Calculated properties

phosphorus dopant replacing germanium at site 3 of atomic plane 4 (coordinated by 1 Ge and 3 Si) at the interface between Si0.5Ge0.5 and amorphous Ti0.50(Si,Ge)0.50, sample 2 by HSE06 (unrelaxed) -> impurity segregation energy from the bulk -0.34 eV, electron Schottky barrier shift Δφ_Bn -0.431 eV
Bi jump in a-SiO2 (model C, path O–Si⁴⁺–O, site 60, θ(Si–O–Si) = 131°, 129°) by HSE06 hybrid DFT -> diffusion barrier 1.94 eV